Computed values

compound & space group & theory & magnetic moment [μB per atom] & experiment \\
\hline
Ti₂NiZn₃ & P6/mmm, #191 & r2SCAN & 0.11 & - \\
Rb₃PaSb₃Se₈ & R3̄m, #166 & r²SCAN+rVV10 & 0.07 & - \\
Eu₃P₃N₇ & P2/c, #13 & r2SCAN & 1.62 & - \\
CoPt & Cmcm, #63 & r2SCAN & 1.25 & CoPt (CuAu type, P4/mmm): saturation moment per atom 1 μB (0 K, ordered state) \\
VRh₂Al₃ & P4/mmm, #123 & r2SCAN & 0.00 & - \\
LaCoH₄ & Cmcm, #63 & r2SCAN & 0.00 & - \\
orthorhombic perovskite ferrous titanate & - & r²SCAN+U & 0.00 & - \\
Sc10As3Se3 & P-62m & r2SCAN & 0.00 & - \\
NiPd6Ga2 & Fmmm & r2SCAN & 0.00 & - \\
CoPd₂Se₄ & C2/m, #12 & r2SCAN & 0.12 & - \\
ScZrMn₄ & F4̄3m, #216 & r2SCAN & 0.00 & - \\
MnCoGa & I4mm, #107 & r2SCAN & 1.67 & - \\
Y2N & P-3m1 & r²SCAN+rVV10 & 0.00 & - \\
Cs2VI5 & Fmm2 & r²SCAN+U+rVV10 & 0.00 & - \\
Zr6MnFe & Amm2 & r2SCAN & 0.42 & - \\
K₅UBr₈ & I4̄, #82 & r²SCAN+U & 0.21 & - \\
LiCoBO₃ & P1̄, #2 & r²SCAN+U & 0.00 & - \\
CuRuTeO6 & C2/c & r2SCAN & 0.33 & - \\
V3Mo2Au & P4/mmm & r2SCAN & 0.00 & - \\
MnNiPtAl & F4̄3m, #216 & r2SCAN & 1.19 & - \\
La₃MgZn₂ & P4/mmm, #123 & r2SCAN & 0.00 & - \\
Y₂VB₆ & P6/mmm, #191 & r2SCAN & 0.00 & - \\
LiAgOsBr₆ & P3̄1c, #163 & r²SCAN+rVV10 & 0.00 & - \\
NaPuO(AsO4) & C2/c & r2SCAN & 0.50 & - \\